First-principles data

[HISS + transition-state theory with a kT/h prefactor] O-vacancy defect near the interface of an amorphous SiO2 film on amorphous InGaZnO4 (model #2), 1.8 Å into the amorphous SiO2 from interface 1, total charge 0, reaction: Si-Si + HF → Si-F + H-Si (remark: one path at one site in one model; may include a change elsewhere in the stack; the reactants have a lower arrangement; not checked against measurements): base-10 logarithm of the zero-point-corrected forward rate in s⁻¹ at 125 °C = 0.0, base-10 logarithm of the zero-point-corrected forward rate in s⁻¹ at 400 °C = 5.5
[ωB97X-D3(BJ)] gaseous GaCl2(OSiH3), name: dichloro(siloxo)gallium: gallium–chlorine distance (centre to ligand) = 2.114 Å, Ga–O interatomic distance = 1.755 Å, Cl-Ga-Cl bond angle = 121 deg, smallest Cl–Ga–O bond angle = 119 deg, widest angle at gallium between Ga–Cl and Ga–O bonds = 120 deg